Calculated properties

According to DD-PBE0 on HSE06 geometries, the point defect Sb(N) in w-aluminium nitride (charge +1, spin 1/2, about C3v symmetry, nucleus: Al with 4 N at 1.87 to 2.12 Å, 1 Sb at 2.55 Å and 3 Al at 2.61 Å, 2.55 Å from the atom with the most spin) has a ²⁷Al C_Q of 13.3 MHz and a spin density integrated over the atom's Voronoi cell of 0.089 electrons.

According to HSE06 hybrid DFT, the point defect Au(i) in α-aluminium oxide (#167) (charge 0, spin 1/2, about C1 symmetry, nucleus: Al with 5 O at 1.79 to 1.95 Å, 2.28 Å from the atom with the most spin) (remark: this charge is never the stable one) has a ²⁷Al C_Q of -9.20 MHz, a quadrupole asymmetry parameter of 0.21, a spin density integrated over the atom's Voronoi cell of 0.059 electrons, a PAW-sphere s spin population of the atom of 0.015 electrons, a N_p↑ − N_p↓ in the atom's PAW sphere of 0.017 electrons and a d-orbital spin population in the atom's PAW sphere of 0.006 electrons.